First-principles data

r2SCAN gives Au3 Mg2 Pd4 (space group C2/m, no. 12) an interband ε2 (0.5 eV) of 60, an interband ε2 (0.75 eV) of 41, an interband ε2 (1 eV) of 30, an interband ε2 (1.25 eV) of 23, an interband ε2 (1.5 eV) of 20 and an interband ε2 (2 eV) of 16. r2SCAN gives Co1 Ga1 In1 La2 (space group P4/mmm, no. 123) (remark: metallic, and in good metals electrons carry most of the heat) a bulk over shear modulus of 2.35, a longitudinal sound speed of 3.75 km/s, a transverse sound speed of 1.96 km/s, a mean sound speed of 2.19 km/s, a Debye temperature of 221 K and a minimum lattice thermal conductivity of 0.49 W/(m K). r2SCAN predicts that Ba4AgAu3 (space group Pm) has a states at the Fermi level per eV per atom of its element (Ba 5d) of 0.85, a states at the Fermi level per eV per atom of its element (Ag 4d) of 0.021 and a states at the Fermi level per eV per atom of its element (Au 5d) of 0.034. r2SCAN predicts that Fe1 Rh1 Sc2 (space group P4/mmm, no. 123) has a site moments (Sc) of -0.28 μB, a site moments (Fe) of 2.61 μB and a site moments (Rh) of 0.06 μB.